Simulation summary

Formula	Space group	Functional	Remark	Result
Mn2OSe	I-42d	TPSSh	not the ground state	calculated electronic band gap 0.55 eV
YPdZnGa2	I-4m2	DFT (PBEsol)	without LO-TO splitting	maximum zone-center phonon frequency (no LO-TO splitting) 251 cm^-1
AgCuSn4	P4/mmm	WC	-	average DOS within approximately ±0.2 eV of the Fermi level 0.466 states/eV per atom
WReS3Se	P3m1	HSE06+D3(BJ)	-	volume 17.0 Å^3/atom